Formula, Case, Method, Remark, Areal density of O(film)–Ru(electrode) contacts [per nm²], Minimum distance between O in the film and Ru in the electrode [angstrom], Mean contact distance between the film's oxygen and the electrode's ruthenium atoms [angstrom], Areal density of Zr(film)–Ru(electrode) contacts [per nm²], Minimum distance between Zr in the film and Ru in the electrode [angstrom], Mean contact distance between the film's zirconium and the electrode's ruthenium atoms [angstrom]
polar Pca2_1 Hf₀.₅Zr₀.₅O₂(111) slab between the (0001) faces of two ruthenium electrodes shorted together, "6 cation planes thick, ordered alloy, hcp Ru strained to fit the film, abrupt single-domain model, polarization counted from cubic fluorite, with Sn in place of all the outermost cations at its top interface, polarized away from the top interface, at the interface that the polarization points toward", r²SCAN+rVV10, not checked against measurements; the film became distorted at an interface, 6.6, 2.04, 2.08, 17.7, 2.99, 3.43